| Formula | Space group | Case | Method | Remark | γ_surf [J/m^2] |
|---|---|---|---|---|---|
| (110) Ta5Cr surface | #12 | d_slab = 9.1 Å | mBEEF | doubtful: it includes the strain energy of another functional's geometry | 2.69 |